* W₂MoGe₂Si₄ (110) surface (I4mm), 9.1 Å film: SevenNet-l3i5 (machine-learned potential) surface energy 1.46 J/m²
* LaRhAsO (100) surface (P4/nmm), 4.1 Å film: MACE-MPA-0 (machine-learned potential) surface energy 0.84 J/m²
* CaFe₂Si₂ (101) surface (I4/mmm), 10.8 Å film: PBEsol surface energy 2.01 J/m²
* Rb₂TiCl₄Br₂ (100) surface (I4/mmm), 7.1 Å film: r2SCAN+D3(BJ)-ATM surface energy 0.17 J/m²
* CdGaAsS (112̄0) surface (R3m), 12.1 Å film: MS-B86bl (remark: doubtful: it includes the strain energy of another functional's geometry) surface energy 0.37 J/m²
* Y₂Cu₂Ga (010) surface (C2/c), 8.1 Å film: LDA (remark: doubtful: it includes the strain energy of another functional's geometry) surface energy 1.69 J/m²
* Ti₄NbN₄ (100) surface (I4/m), 6.7 Å film: r²SCAN surface energy 2.44 J/m²
* Nb2MoCo (Fm-3m), (110) surface, 6.6 Å film: r²SCAN (remark: doubtful) surface energy 2.59 J/m²
* Zr₄ZnGa (101) surface (P4/mcc), 8.2 Å film: PET-MAD-S 1.6 (machine-learned potential) surface energy 1.80 J/m²
* YNi4Sb2 (P42/mnm), (100) surface, 11.1 Å film: HISS+SOC (remark: doubtful: it includes the strain energy of another functional's geometry) surface energy 1.23 J/m²
* SrPt₂GaGe (100) surface (P4/nmm), 6.5 Å film: r2SCAN+D3(BJ) surface energy 1.16 J/m²
* L12 ScRh₃ (111) surface, 4.5 Å film: HSE06 (remark: doubtful: it includes the strain energy of another functional's geometry) surface energy 2.07 J/m²
* TaAu2Cu (P4mm), (110) surface, 6.1 Å film: PET-OMAD-S (machine-learned potential) surface energy 1.71 J/m²
* VSnS₄ (110) surface (Imma), 9.8 Å film: r2SCAN+rVV10 (remark: doubtful: it includes the strain energy of another functional's geometry) surface energy 0.36 J/m²
* HfRuSi (100) surface (Pnma), 15.9 Å film: r²SCAN surface energy 2.80 J/m²
* CaRhSn2 (Cmcm), (001) surface, 11.2 Å film: SCAN+rVV10 (remark: doubtful: it includes the strain energy of another functional's geometry) surface energy 1.13 J/m²